Calculated properties

r²SCAN run on am-InGaZnO4, O atom (bonded to 1 In, 1 Ga and 1 Zn; 3.46 Å from the defect) at interstitial H (charge +1; as a hydroxyl; nearest metals Ga at 2.4 Å, Ga at 2.5 Å, In at 2.5 Å, In at 2.6 Å and Zn at 3.3 Å) (remark: not checked against measurements; a learned potential made the glass; without the cell's charged background, about 0.2 eV higher per unit of positive charge; with the core hole its sign may differ) finished: initial-state ΔBE(O 1s) vs. the O mean in the defect-free film = 0.11 eV, initial-state chemical shift of the O 1s XPS binding energy from the same atom's defect-free value = 0.07 eV
PBEsol + Landauer transport run on Mn at the (11-21)[1-100] symmetric tilt boundary in hexagonal close-packed Ru, substitutional (Ru replaced), solute loading 2.39 atoms per nm² (remark: the same calculation in r2SCAN missed its lab check on pure metals' clean boundaries; the functionals differ widely on the added resistance; what a magnetic solute adds depends strongly on the functional; may not be converged) finished: specific resistance of the spin-up channel = 0.862 fΩ m², RA of the spin-down channel alone = 0.921 fΩ m²
scalar-relativistic r2SCAN run on single gas-phase pair of neutral P and Sc atoms, unrestricted formalism, lowest electronic state obtained finished: Nα − Nβ at R = 0.15 Å = 2, Nα − Nβ at R = 0.2 Å = 2, Nα − Nβ at R = 0.25 Å = 2, Nα − Nβ at R = 0.3 Å = 2, Nα − Nβ at R = 0.35 Å = 2, Nα − Nβ at R = 0.4 Å = 2
transition-state theory on r2SCAN+rVV10 run on bare (100) face of TiN, reaction WCl5 → WCl4* + Cl* at a full inhibitor layer of acetylacetone (enol) (bound by Hacac → C5H7O2* + ½ H2; 3.4 per nm²), less one molecule per cell,, 1.78 nm² periodic slab, gas held at 10 Pa (remark: not checked against measurements; from a constrained structure, not a true saddle; with estimated vibrations) finished: log10(r_net / s⁻¹) per site at 250 °C, competing reactions neglected = 4.1, log10(r_net / s⁻¹) per site at 400 °C, competing reactions neglected = 4.0, log10(r_net / s⁻¹) per site at 550 °C, competing reactions neglected = 4.0
B3LYP-D4/C-PCM run on water-induced Si–Si bond scission in the Si(OH)F2-SiH3 cluster model of silicon in aqueous solution, associative pathway in pure water, 3 extra explicit H2O (remark: this method missed its lab check) finished: rise in G at 25 °C evaluated between the same two points as the ωB97M-V barrier = 106.6 kJ/mol
PBEsol ΔSCF on r2SCAN+rVV10 geometries run on bare C54-TiSi2(001), surface Ti atom (bonded to 7 Si, and to Cl of the adsorbate; 0.1 Å above the adsorbate-free surface's top heavy atom) beside reacted AlMe2Cl (inserted into a surface bond), coverage 0.64 per nm² (remark: its lab check passed, but had no case like this; the thin slab distorts; the surface is metastable, as it has a lower form; other products may be lower) finished: Ti 2p3/2 core-level shift with respect to the substrate line = 0.63 eV
optB88-vdW//rev-vdW-DF2 run on reaction MoO2Br2(g) + 2 NH3(g) → Mo(s) + N2(g) + 2 HBr(g) + 2 H2O(g) (remark: this method missed its lab check, putting depositions too far uphill) finished: electronic contribution to the reaction energy = 2.52 eV, reaction free energy at 200 °C with each gas at 1 bar = 1.00 eV, reaction free energy at 300 °C with each gas at 1 bar = 0.74 eV, reaction free energy at 400 °C with each gas at 1 bar = 0.48 eV
rev-vdW-DF2 with HSE06 band edges run on α-quartz silica (space group P3221, no. 154), point defect Ce_Si, Δμi = 0 for all elements, relative to the elemental phases (remark: not converged with the cell's size; not checked against measurements) finished: E_form (EF at midgap) = 0.40 eV, stable charge state q at midgap EF = 0.00 e
LDA run on 5-layer stack of BN in Ab Ba Cb Ba Ab stacking, site letters run upward through the stack, cations lowercase and anions uppercase (remark: not checked against measurements) finished: lattice const. (fixed to the 1L value) = 2.489 angstrom, electrostatic potential of the top vacuum region relative to the bottom one = 0.0 mV, out-of-plane dipole moment per unit area P_2D (positive upward) = 0.000 pC/m
a collision-limit estimate on PBE0-D3(BJ) run on gas-phase reaction BCl(NH2)2 → B(NH2)2 + Cl (remark: not checked against measurements) finished: log10 of the upper limit to the high-pressure-limit rate constant (s⁻¹) at 200 °C = -39.0, log10 of the upper limit to the high-pressure-limit rate constant (s⁻¹) at 300 °C = -29.3, log10 of the upper limit to the high-pressure-limit rate constant (s⁻¹) at 400 °C = -22.4
optB88-vdW//rev-vdW-DF2 run on theta-copper dialuminide finished: heat of formation at 298 K from harmonic phonons = -0.168 eV per atom
r2SCAN-D4//ωB97X-D3(BJ) run on gaseous NH2F, name: fluoroamine (remark: not checked against measurements) finished: adiabatic ionisation potential (AIP) = 10.14 eV, EA_ad (anion is a loosely bound fragment complex) = 1.37 eV, anion VDE (anion is a weakly bound complex of fragments) = 3.63 eV
CCSD(T)//ωB97X-D3(BJ) run on gas-phase PH3⁺ formation via e⁻ + Mo(CO)2(PH3) → Mo(CO)2 + PH3⁺ + 2e⁻ (remark: not checked against measurements; some of this molecule's thresholds have a large triples correction; a ground state's spin is unsure) finished: thermochemical onset at 0 K = 11.79 eV
PBE0-D3(BJ) run on gas-phase reaction Zr(NMe2)3(OMe) → Zr(NMe2)2(OMe) + NMe2 finished: Zr-N internuclear distance to the outgoing ligand in the undissociated reactant = 2.046 angstrom, summed Wiberg-Mayer bond order to the departing ligand = 0.95, relaxed force constant of the cleaved bond, before cleavage = 281 N/m, total Bader charge of the departing ligand in the reactant complex = -0.59 e, vertical bond dissociation energy, electronic energy only = 388 kJ/mol
ωB97M-V/SMD//B3LYP-D4 with 12 explicit outer waters run on aqueous acid–base equilibrium [Si(C6H5O2)2(OH)2] ⇌ [Si(C6H4O2)2(OH)]⁻ + H⁺ + H2O, ligand, in any protonation state: catecholate (remark: this method missed its lab check; the method's mean absolute error on like measurements is 1.6 log units) finished: −log₁₀ Ka (T = 25 °C) = -1.4, standard free energy of reaction (ΔG°_r, 25 °C) = -7.8 kJ/mol
CCSD(T)//ωB97X-D3(BJ) run on dissociative electron attachment to gas-phase OF2 yielding F⁻ and OF (remark: not checked against measurements) finished: thermochemical onset at 0 K = -1.72 eV